First-principles data

| compound | symmetry | theory | bulk modulus by the RPA [GPa] |
|---|---|---|---|
| IrRh₄Zr | P4/mmm, tetragonal | the RPA on the bulk modulus (on r2SCAN's orbitals) | 254 |
| AgAlAu₆Zn₂ | P4/mmm, tetragonal | the RPA on the bulk modulus (on r2SCAN's orbitals) | 151 |
| B₂In₃Ir₁₂Ta | R3m, rhombohedral | the RPA on the bulk modulus (on r2SCAN's orbitals) | 286 |
| ZrMoBN | Cmcm | the RPA on the bulk modulus (on r2SCAN's orbitals) | 294 |